Simulation summary

* B20 GeRu, +1% strain along [110], no Poisson relaxation: DFT-r2SCAN total energy per atom referenced to zero strain 1.442 meV atom⁻¹, uniaxial stress σ (positive in tension) 3.173 GPa
* ordered La2PtSi2.5Ge0.5 (Fmm2, orthorhombic): DFT-r2SCAN average distance from Si to its 3 nearest neighbors 2.421 Å
* NiAs-type STi: DFT-r2SCAN wavenumber of the lowest-lying optical phonon at the Brillouin zone centre (negative if imaginary) 244.5 1/cm
* Cl6PtS2 (P-1, triclinic): optB88-vdW wavenumber of the lowest-lying optical phonon at the Brillouin zone centre (negative if imaginary) 61.23 1/cm
* Rb2Na2HgAs2 (R-3m): mBEEF me* 0.29 mₑ
* ordered Ta0.5Nb0.5OBr2I (Cm, monoclinic), uniaxial strain ε = +0.8% along [001]: HSEsol calculated energy band gap 1.70 eV
* InGa3AlAs2Sb3 (Cm): MACE-MPA-0+D3(BJ) (machine-learned potential) ΔEf -0.15 eV atom⁻¹
* Si5Sn (P3m1, trigonal): DFT-PBEsol wavenumber of the lowest-lying optical phonon at the Brillouin zone centre (negative if imaginary) 64.71 1/cm, average κL at room temperature 37.89 W/m-K, κL perpendicular to c at room temperature 46.21 W/m-K, c-axis κ_lat at room temperature 21.25 W/m-K, average lattice thermal conductivity of the isotopically pure crystal at room temperature 41.28 W/m-K